Simulation summary

chd adsorbed on Mo(110) precovered with 10.7 CO per nm², 1.12 nm² cell, chd: 1,3-cyclohexadiene by rev-vdW-DF2 (remark: this method missed its lab check on clean surfaces; it binds differently on the clean surface) => change in adsorption energy relative to the clean surface (positive = weaker binding) 2.11 eV